First-principles data

Mn5Ge3 [P63/mcm, #193] (T = 300 K) was studied in r²SCAN, where its cubic anharmonic force as a percentage of the harmonic force at classical thermal displacements equals 17, its % of heat-carrying phonon scattering from 4ph processes equals 12 and its wave-like tunneling share of κ_L in percent equals 9.

Within r2SCAN + spin-orbit coupling, holes in AgAl(SO4)2 [C2/m, #12] (remark: The holes are so heavy that they may hop rather than move in bands, which the calculation assumes) is found to have a peak thermoelectric power factor per relaxation time at room temperature of 11 ×10¹⁰ W/(m K² s), a peak thermoelectric power factor per relaxation time at 600 K of 9.1 ×10¹⁰ W/(m K² s) and a peak thermoelectric power factor per relaxation time at 900 K of 7.4 ×10¹⁰ W/(m K² s).

manganese(III) sulfate [R-3, #148] was studied in r2SCAN+U (remark: without LO-TO splitting), where its highest Γ-point phonon frequency equals 1281 1/cm.

Within r2SCAN+rVV10 and r2SCAN, CuAlSnSe4 [I-4, #82] is found to have a wavenumber of the most intense infrared band of 348 1/cm, an integrated IR intensity (strongest peak) of 657 km/mol, an infrared intensity sum of 1467 km/mol and a highest polar LO phonon frequency of 370 1/cm.